Relaxed structures from a DFT study of Al on In's site at the In core of the 30° Shockley partial in InP (F-43m)

They can include metastable forms and reference structures, such as a clean host or a free molecule. Learned potentials proposed many of the starting structures, and made any amorphous part.

The host after the guest has left (288 In and 288 P atoms), relaxed in r2SCAN:
576
Lattice="22.3452 -20.4671 0.9988 21.172 20.4671 -0.9253 0 0 16.707" pbc="T T T"
P 13.006 9.791 -0.404
P 27.512 9.774 -0.256
In 15.433 10.638 -0.28
In 29.909 10.635 -0.345
P 15.462 13.2 -0.261
P 17.895 6.387 -0.227
P 25.143 6.369 -0.192
In 20.314 7.226 -0.19
In 27.55 7.218 -0.25
P 20.284 9.781 -0.209
In 22.698 10.627 -0.203
P 22.699 13.183 -0.166
In 17.888 14.042 -0.178
In 25.105 14.034 -0.2
In 25.215 3.812 -0.124
P 17.966 16.599 -0.087
P 25.131 16.59 -0.119
In 20.387 17.472 -0.064
In 15.86 0.441 0.035
In 22.942 0.41 0.027
P 13.523 -0.481 0.139
In 27.977 -2.996 0.244
In 13.548 -3.037 0.292
P 30.528 -7.231 0.395
P 32.973 -3.735 0.374
In 11.176 -6.572 0.482
In 32.947 -6.315 0.488
P 11.227 -4.055 0.492
P 8.737 -7.288 0.617
In 6.347 -3.007 0.735
In 35.421 -2.924 0.84
P 6.396 -0.444 0.868
In 4.062 0.468 0.986
P 42.955 -0.437 1.085
In 40.555 0.426 1.14
P 4.41 3.003 1.241
P 35.725 -0.408 1.295
In 6.86 3.833 1.302
P 6.922 6.389 1.419
In 35.931 3.859 1.499
P 9.977 -0.64 1.629
P 35.97 6.419 1.551
In 9.36 7.206 1.617
P 11.892 2.921 1.717
P 33.51 3.157 1.676
In 31.134 7.297 1.716
P 31.126 9.841 1.735
In 11.794 10.675 1.665
In 14.302 3.826 1.843
P 14.244 6.383 1.763
P 28.758 6.38 1.833
In 16.668 7.23 1.849
P 16.653 9.787 1.818
In 26.311 10.624 1.84
In 28.835 3.816 1.888
P 21.525 6.375 1.906
In 23.937 7.22 1.896
P 23.903 9.777 1.883
In 19.073 10.632 1.878
P 19.092 13.19 1.913
P 26.305 13.181 1.874
In 21.506 14.044 1.93
P 31.259 -0.447 1.991
P 19.184 2.974 1.956
P 26.429 2.969 1.969
In 21.597 3.819 1.975
P 21.568 16.602 2.02
In 23.978 17.469 1.995
P 24.155 -0.447 2.127
In 12.245 0.41 2.141
In 19.35 0.425 2.137
In 26.547 0.416 2.109
In 21.929 -16.622 2.24
P 16.948 -0.428 2.186
In 33.541 0.654 2.153
P 19.521 -17.483 2.281
P 22.003 -14.064 2.329
In 24.419 -13.213 2.337
In 21.99 -6.397 2.34
P 21.921 -3.842 2.265
In 17.102 -2.981 2.299
In 24.334 -2.998 2.276
In 17.195 -13.199 2.391
P 24.443 -10.654 2.37
P 17.199 -10.643 2.423
In 19.607 -9.798 2.373
In 26.864 -9.809 2.416
P 26.854 -7.251 2.386
P 19.579 -7.242 2.357
In 14.751 -6.405 2.446
P 14.708 -3.848 2.407
P 29.23 -3.839 2.361
In 31.65 -2.943 2.399
In 29.276 -6.396 2.461
In 9.962 -3.105 2.475
P 31.727 -10.686 2.563
In 12.373 -9.819 2.566
P 12.356 -7.269 2.608
P 34.163 -7.217 2.602
In 7.533 -6.439 2.713
In 36.6 -6.402 2.824
P 7.559 -3.887 2.773
In 7.826 0.429 2.8
P 36.664 -3.845 2.908
In 39.111 -3.012 3.01
P 2.978 -0.439 3.092
In 0.588 0.435 3.145
P 39.426 -0.471 3.239
In 37.041 0.355 3.363
P 8.136 2.929 3.375
P 37.107 2.948 3.562
In 10.593 3.725 3.744
P 10.584 6.309 3.728
In 34.776 7.262 3.653
In 32.388 3.986 3.81
P 32.345 6.515 3.798
In 13.001 7.213 3.834
P 13.006 9.786 3.773
In 29.922 10.66 3.835
In 27.555 7.232 3.922
P 27.523 9.789 3.92
In 15.433 10.631 3.9
P 15.46 13.192 3.922
P 15.524 2.97 3.969
P 30.042 2.97 3.974
In 17.951 3.818 4.027
In 25.221 3.822 4.047
P 17.886 6.375 3.95
P 25.15 6.378 3.985
In 20.306 7.223 3.986
P 20.285 9.781 3.968
In 22.699 10.633 3.973
P 22.713 13.193 4.009
In 17.884 14.036 4.007
In 25.123 14.051 3.975
In 30.147 0.393 4.135
P 22.817 2.97 4.072
P 17.952 16.592 4.104
P 25.19 16.614 4.056
In 20.371 17.461 4.12
P 20.579 -0.439 4.216
P 27.749 -0.448 4.214
In 15.659 0.425 4.235
In 22.972 0.418 4.209
P 23.131 -17.474 4.325
In 25.551 -16.612 4.334
In 20.718 -2.991 4.35
In 18.319 -16.629 4.385
P 25.629 -14.055 4.43
In 20.797 -13.21 4.424
P 23.207 -7.243 4.435
In 18.376 -6.396 4.448
P 18.316 -3.842 4.381
P 25.563 -3.846 4.382
In 27.983 -2.993 4.423
P 13.22 -0.436 4.367
P 18.391 -14.066 4.466
In 28.053 -13.209 4.499
P 20.813 -10.649 4.459
P 28.091 -10.647 4.516
In 16.001 -9.802 4.522
In 23.227 -9.801 4.455
P 15.974 -7.25 4.517
In 25.627 -6.402 4.462
P 32.991 -3.725 4.546
In 13.475 -2.987 4.474
P 13.602 -10.661 4.617
In 30.519 -9.795 4.63
P 30.534 -7.222 4.569
In 11.113 -6.36 4.669
In 32.953 -6.31 4.66
P 11.057 -3.768 4.686
P 8.73 -7.254 4.797
In 6.434 -3 4.903
In 35.463 -2.97 5.003
P 6.74 -0.44 4.993
In 33.601 0.653 5.012
In 4.294 0.428 5.13
P 42.917 -0.449 5.288
In 40.538 0.429 5.362
P 4.445 2.983 5.407
P 35.84 -0.471 5.464
In 6.883 3.817 5.46
P 6.933 6.38 5.582
In 35.956 3.895 5.657
P 35.981 6.443 5.732
In 9.364 7.207 5.785
In 11.795 10.674 5.84
P 11.841 2.886 5.924
P 33.576 3.085 5.86
P 14.229 6.36 5.945
In 31.14 7.295 5.902
P 31.127 9.839 5.914
In 14.273 3.796 6.033
In 28.822 3.829 6.037
P 28.758 6.389 6.007
In 16.657 7.216 6.027
P 16.648 9.776 5.998
In 26.307 10.621 6.014
P 19.186 2.975 6.128
P 26.425 2.969 6.143
In 21.597 3.822 6.145
P 21.523 6.376 6.08
In 23.933 7.222 6.068
P 23.899 9.777 6.058
In 19.07 10.625 6.055
P 19.095 13.184 6.091
P 26.297 13.176 6.055
In 21.509 14.042 6.104
P 31.508 -0.365 6.217
P 21.575 16.601 6.19
In 23.985 17.477 6.155
P 16.963 -0.438 6.282
P 24.168 -0.442 6.316
In 19.356 0.425 6.272
In 26.565 0.416 6.293
In 21.931 -16.614 6.421
P 19.524 -17.479 6.463
P 22.003 -14.056 6.508
In 24.417 -13.198 6.516
P 24.447 -10.64 6.546
P 19.583 -7.236 6.541
In 21.995 -6.393 6.521
P 14.708 -3.859 6.533
P 21.928 -3.837 6.452
P 29.262 -3.814 6.532
In 17.099 -2.99 6.455
In 24.342 -2.994 6.457
In 17.211 -13.189 6.567
P 17.204 -10.635 6.607
In 19.613 -9.792 6.554
In 26.87 -9.795 6.596
P 26.867 -7.234 6.562
In 14.756 -6.414 6.602
In 29.292 -6.378 6.636
In 31.681 -2.896 6.568
In 12.103 0.402 6.563
P 31.728 -10.685 6.736
In 12.375 -9.828 6.697
P 12.358 -7.279 6.695
P 34.162 -7.218 6.777
In 7.525 -6.45 6.905
In 9.926 -3.103 6.915
In 36.602 -6.414 7.009
P 7.527 -3.903 6.996
P 36.661 -3.856 7.101
In 39.1 -3.001 7.198
P 3.017 -0.429 7.189
In 7.683 0.447 7.227
In 0.624 0.437 7.28
P 39.353 -0.45 7.445
In 36.976 0.456 7.537
P 8.092 2.966 7.576
P 9.933 -0.63 7.741
P 37.117 3.006 7.738
In 34.768 7.285 7.829
In 10.561 3.745 7.94
In 32.371 3.913 7.936
P 10.575 6.324 7.906
P 13.005 9.791 7.949
P 32.359 6.461 7.967
In 12.997 7.218 8.011
In 29.907 10.64 8.013
P 15.554 2.975 8.143
P 30.012 3.002 8.148
P 17.893 6.388 8.128
In 27.543 7.224 8.097
P 20.284 9.781 8.147
P 27.51 9.778 8.096
In 15.434 10.632 8.079
P 15.464 13.194 8.106
P 22.804 2.966 8.245
In 17.966 3.836 8.199
In 25.208 3.82 8.219
P 25.138 6.375 8.159
In 20.312 7.226 8.163
In 22.697 10.627 8.151
P 22.699 13.183 8.189
In 17.889 14.042 8.181
In 25.105 14.034 8.154
P 25.132 16.589 8.236
In 30.202 0.454 8.251
P 17.965 16.601 8.277
In 20.389 17.469 8.295
P 20.532 -0.433 8.393
P 27.813 -0.436 8.378
In 15.857 0.442 8.388
In 22.937 0.413 8.379
P 23.142 -17.473 8.497
In 25.563 -16.613 8.496
In 20.701 -2.985 8.525
P 13.521 -0.482 8.492
In 18.349 -16.616 8.571
P 18.397 -14.056 8.647
P 25.633 -14.056 8.597
In 20.804 -13.203 8.606
P 20.821 -10.645 8.637
In 23.234 -9.795 8.634
P 23.219 -7.238 8.612
In 18.362 -6.39 8.626
In 25.638 -6.392 8.639
P 18.294 -3.833 8.559
P 25.584 -3.835 8.558
In 13.547 -3.037 8.646
In 28.008 -2.985 8.596
In 28.061 -13.22 8.666
P 28.092 -10.655 8.691
In 15.986 -9.795 8.7
P 15.954 -7.238 8.697
P 30.527 -7.227 8.748
P 32.967 -3.746 8.726
P 13.575 -10.627 8.795
In 30.517 -9.801 8.806
In 11.176 -6.572 8.835
In 32.949 -6.331 8.84
P 11.226 -4.055 8.846
P 8.736 -7.285 8.972
In 6.347 -3.006 9.09
In 35.419 -3.001 9.179
P 6.4 -0.443 9.226
In 4.068 0.47 9.346
P 42.966 -0.439 9.451
In 40.571 0.428 9.525
P 35.719 -0.454 9.583
P 4.411 3.005 9.596
In 6.862 3.834 9.656
P 6.923 6.39 9.773
In 35.987 3.904 9.855
P 35.971 6.447 9.905
P 9.979 -0.64 9.984
In 33.554 0.666 10.01
In 9.36 7.207 9.97
In 11.795 10.674 10.02
P 11.892 2.921 10.07
P 33.562 3.148 10.056
P 14.243 6.384 10.118
In 31.146 7.28 10.066
P 31.13 9.828 10.084
In 14.302 3.827 10.198
In 28.8 3.843 10.234
P 28.755 6.397 10.181
In 16.668 7.229 10.206
In 23.934 7.222 10.249
P 16.653 9.787 10.178
P 23.902 9.778 10.237
In 19.073 10.631 10.234
In 26.31 10.625 10.193
P 26.305 13.181 10.228
P 19.181 2.974 10.308
P 26.413 2.969 10.31
In 21.594 3.821 10.325
P 21.522 6.375 10.259
P 19.093 13.189 10.27
In 21.507 14.043 10.287
P 31.372 -0.437 10.419
In 26.565 0.415 10.441
P 21.569 16.6 10.377
In 23.979 17.467 10.351
P 16.944 -0.429 10.538
P 24.168 -0.444 10.464
In 12.246 0.41 10.495
In 19.344 0.425 10.487
P 19.532 -17.479 10.649
In 21.94 -16.617 10.6
P 21.928 -3.838 10.616
In 24.342 -2.994 10.628
P 22.008 -14.059 10.686
In 17.206 -13.19 10.746
In 24.423 -13.207 10.692
P 24.448 -10.647 10.724
In 19.61 -9.793 10.726
P 19.582 -7.238 10.709
P 26.864 -7.239 10.741
In 21.994 -6.393 10.692
P 29.254 -3.82 10.721
In 17.1 -2.982 10.652
P 17.201 -10.637 10.776
In 26.869 -9.801 10.771
In 14.751 -6.408 10.799
In 29.287 -6.385 10.82
P 14.707 -3.85 10.76
In 9.963 -3.105 10.829
In 31.693 -2.98 10.793
P 31.727 -10.685 10.916
In 12.373 -9.823 10.918
P 12.356 -7.273 10.96
P 34.16 -7.218 10.96
In 7.532 -6.437 11.068
P 7.56 -3.885 11.127
In 36.594 -6.395 11.184
In 7.83 0.43 11.156
P 36.645 -3.834 11.281
In 39.09 -2.999 11.362
P 2.981 -0.44 11.451
In 0.593 0.435 11.508
P 39.327 -0.444 11.574
In 36.938 0.433 11.741
P 8.137 2.93 11.729
P 37.097 3.001 11.939
In 34.766 7.255 12.021
In 10.594 3.726 12.098
P 10.585 6.31 12.081
P 32.346 6.467 12.14
P 13.005 9.788 12.128
In 32.352 3.921 12.201
In 13.001 7.215 12.188
In 29.923 10.658 12.181
P 15.525 2.97 12.323
P 29.989 2.996 12.32
P 17.887 6.374 12.306
P 25.147 6.378 12.335
In 20.307 7.221 12.342
In 27.552 7.234 12.278
P 20.286 9.779 12.323
P 27.523 9.791 12.272
In 15.43 10.64 12.256
In 22.7 10.631 12.329
P 15.454 13.204 12.281
In 25.124 14.05 12.33
P 22.812 2.968 12.42
In 17.953 3.817 12.382
In 25.214 3.823 12.397
P 22.715 13.191 12.364
In 17.88 14.044 12.357
P 25.192 16.612 12.411
P 27.755 -0.441 12.543
In 22.969 0.416 12.544
In 30.147 0.451 12.501
P 17.942 16.601 12.45
In 20.363 17.462 12.471
P 20.576 -0.441 12.561
In 15.66 0.425 12.59
P 23.134 -17.475 12.685
In 18.326 -16.619 12.75
In 25.553 -16.612 12.691
P 18.315 -3.844 12.732
P 25.568 -3.842 12.733
In 20.717 -2.993 12.7
P 13.221 -0.437 12.721
P 18.389 -14.058 12.825
P 25.629 -14.055 12.785
In 20.797 -13.206 12.78
P 20.812 -10.647 12.813
In 23.227 -9.799 12.808
P 23.208 -7.242 12.788
In 18.374 -6.399 12.801
In 25.628 -6.399 12.817
In 13.475 -2.988 12.827
In 27.988 -2.984 12.782
In 28.053 -13.21 12.852
P 28.09 -10.648 12.87
In 15.997 -9.807 12.878
P 15.972 -7.253 12.87
P 30.531 -7.226 12.927
P 32.994 -3.74 12.934
P 13.597 -10.667 12.971
In 30.518 -9.798 12.984
In 11.114 -6.362 13.022
In 32.951 -6.317 13.024
P 11.058 -3.77 13.039
P 8.731 -7.256 13.147
In 6.435 -3 13.258
P 6.743 -0.44 13.348
In 35.45 -2.88 13.369
In 4.298 0.427 13.486
P 42.882 -0.445 13.63
P 35.573 -0.354 13.72
In 40.491 0.423 13.698
P 4.448 2.982 13.762
In 6.885 3.817 13.814
P 6.934 6.379 13.936
In 35.882 3.878 14.051
P 35.964 6.432 14.097
In 9.364 7.208 14.139
P 33.521 3.018 14.219
In 31.141 7.291 14.239
In 11.795 10.676 14.196
P 11.842 2.886 14.278
P 14.23 6.36 14.299
P 16.649 9.778 14.349
P 31.127 9.835 14.257
In 14.274 3.796 14.387
In 28.803 3.831 14.427
P 21.526 6.373 14.434
P 28.756 6.39 14.359
In 16.657 7.218 14.38
In 23.937 7.218 14.425
P 23.902 9.774 14.413
In 19.07 10.627 14.407
In 26.309 10.619 14.37
P 19.093 13.186 14.439
P 26.298 13.173 14.41
P 19.189 2.973 14.482
P 26.409 2.965 14.492
In 21.602 3.818 14.501
In 21.508 14.044 14.456
P 21.573 16.602 14.539
In 23.983 17.477 14.506
P 16.967 -0.438 14.635
P 31.339 -0.422 14.56
In 19.361 0.423 14.624
In 26.535 0.41 14.617
P 24.143 -0.449 14.653
P 19.515 -17.487 14.822
In 21.922 -16.619 14.777
P 21.921 -3.843 14.802
In 17.1 -2.991 14.808
In 24.334 -2.999 14.806
P 21.997 -14.061 14.862
In 17.194 -13.198 14.927
In 24.411 -13.205 14.87
P 24.44 -10.648 14.9
In 19.605 -9.798 14.908
In 26.862 -9.807 14.95
P 19.577 -7.241 14.894
P 26.852 -7.25 14.917
In 21.989 -6.398 14.873
P 14.708 -3.86 14.886
P 29.231 -3.842 14.894
In 31.642 -2.925 14.941
In 12.105 0.402 14.917
P 17.198 -10.642 14.962
P 12.358 -7.28 15.049
In 14.756 -6.415 14.956
In 29.275 -6.397 14.995
P 31.729 -10.685 15.09
In 12.374 -9.83 15.053
P 34.161 -7.218 15.137
In 7.526 -6.453 15.257
P 7.529 -3.906 15.349
In 9.927 -3.104 15.268
In 33.601 0.612 15.334
In 36.59 -6.379 15.36
P 36.642 -3.82 15.457
In 39.088 -2.997 15.548
P 3.006 -0.428 15.536
In 0.608 0.434 15.619
In 7.685 0.447 15.581
P 39.3 -0.446 15.779
In 36.883 0.399 15.831
P 8.093 2.966 15.931
P 9.934 -0.63 16.093
P 37.085 2.967 16.092
In 34.76 7.284 16.196
In 10.562 3.746 16.294
In 32.368 3.957 16.273
P 10.576 6.324 16.26
P 32.339 6.498 16.323
In 12.997 7.219 16.365
P 15.556 2.975 16.496
P 30.013 2.976 16.496
In 30.078 0.402 16.59
P 22.809 2.964 16.603
In 17.969 3.835 16.553
P 27.701 -0.456 16.728
P 20.535 -0.434 16.748
P 23.139 -17.477 16.848
In 25.561 -16.616 16.848
In 18.304 -16.632 16.919
P 25.631 -14.059 16.95
P 25.559 -3.852 16.911
P 18.293 -3.834 16.912
In 20.7 -2.987 16.878
P 18.385 -14.07 17
In 20.791 -13.213 16.958
In 28.06 -13.223 17.02
P 20.812 -10.654 16.99
P 28.091 -10.659 17.044
In 23.225 -9.806 16.988
P 23.206 -7.249 16.966
In 18.362 -6.391 16.98
In 25.623 -6.406 16.993
In 15.984 -9.795 17.055
P 15.954 -7.238 17.052
P 13.574 -10.626 17.153
In 30.517 -9.803 17.16
